When polar orthorhombic (Pca21) ZrO2 with Ca on 3.12% of the cation sites and W on 3.12% of the cation sites (stress-free, one quasi-random Zr30CaWO64 cell, uniform polarization reversal with oxygen crossing the cation planes, through Pbcm) is calculated with r²SCAN+rVV10 (remark: this method missed its lab check; real films switch at far lower fields), the theoretical intrinsic coercivity from the steepest slope of the polarization-reversal path, forward is 14.2 MV/cm and the intrinsic coercive field from the maximum slope of the switching path, backward is 14.8 MV/cm.